cubic Ca6 N1 Zn2 [Fm-3m, cubic] by PET-OMat-S (machine-learned potential) → softest optical mode frequency at q = 0 (negative if unstable) -59.56 1/cm
WC-type MoC, +1% [1-100] uniaxial strain by LDA → average volume per atom 10.0 Å³/atom
orthorhombic Hg1 S1 Sn1 [Cmcm, orthorhombic], at a pressure of 0.5 GPa by r2SCAN+rVV10 → d_max from Hg to its first coordination shell 2.923 Å, relative volume variation -1.881 %
tetragonal Ni3 Rh5 [I-4m2, tetragonal] by GGA-PBEsol → average volume per atom 12.5 Å³/atom
Ru3CuAl4 [Pmmm] by GGA-PBEsol → reflectance R at λ = 589 nm 53.84 %, n(589 nm) 2.647, imaginary refractive index (589 nm) 3.104, n(193 nm) 2.435, imaginary refractive index (193 nm) 1.915
CuV2O6 [Amm2] by MACE-MPA-0+D3(BJ) (machine-learned potential) (remark: without LO-TO splitting) → highest optical phonon frequency at Γ 1018 1/cm
hexagonal Ag1 K2 [P6/mmm, hexagonal] by BLYP (remark: doubtful: it includes the strain energy of another functional's geometry) → heat of formation 0.01 eV atom⁻¹
hexagonal Hf1 Si1 Ta1 [P-62m, hexagonal] by optPBE-vdW → N(E) within ~0.2 eV of E_F 0.915 states/eV per atom
Ba2UZnO6 [Fm-3m], +1.5% biaxial strain in the (001) plane by GGA-PBEsol → calculated energy gap 1.69 eV
Cs5AuO2Te [P4/mmm] by HSE → average volume per atom 39.4 Å³/atom
orthorhombic Ag2 As1 Cs4 P1 [Amm2, orthorhombic], -0.8% isotropic strain within the (100) plane by HSE → calculated energy gap 1.65 eV
rhombohedral C4 P1 V4 W1 [R-3m, rhombohedral] by GGA-PBEsol → N(E) within ~0.2 eV of E_F 0.707 states/eV per atom, Hill shear modulus 117.9 GPa, Hill Young's modulus E_H 310.6 GPa, elastic stiffness coefficient c11 456.4 GPa, elastic stiffness coefficient c12 158.4 GPa, elastic stiffness coefficient c13 218.5 GPa